First-principles data

- SrPd2AsP3 in Imm2, no. 44: GGA-PBEsol density of states N(E) averaged over approximately E_F ± 0.2 eV 0.197 states/eV per atom
- C2H8MgN2O4Se2 in P21/c, at 8 GPa: HSE06+BSE binding energy of the lowest Q = 0 exciton 1.460 eV, lowest bright exciton energy 3.477 eV, BSE refractive index at 589 nm 1.978
- Ni2P in I4/mcm, no. 140: GGA-PBEsol formation energy from the elements -0.33 eV atom⁻¹ [expt.: Ni2P (P-62m): formation enthalpy -44 kcal/mol (298 K)]
- CdAsI in P21/m, no. 11, lattice fixed to that of CdSbI: r2SCAN+D3(BJ) density of states N(E) averaged over approximately E_F ± 0.2 eV 0.181 states/eV per atom, isotropic shear modulus μ (Hill approximation) 5.17 GPa, Young's modulus E in the Hill approximation 10.88 GPa, polycrystalline Poisson's ratio ν (Hill average) 0.052
- ZrIr3Ga2 in P4/mmm, no. 123, at 5 GPa: HSE computed band gap 0.00 eV
- Ti2Fe in Fd-3m, no. 227: SevenNet-l3i5 (machine-learned potential) atomic volume 14.7 A^3/atom
- chalcopyrite CuGaS2: r²SCAN hole effective mass (harmonic mean over directions) 0.464 m_e [expt.: hole mass 0.69 m_e (chalcopyrite)]
- NpAsTe in P4/nmm: BEEF-vdW atomic volume 26.1 A^3/atom